First-principles data

Compound; Symmetry; Method; Heat of formation [eV/atom]
cubic IrTaGe; #215; DFT-PBEsol; -0.3
Cu2MnTiS4; Fmm2; DFT-HSE06; -1.0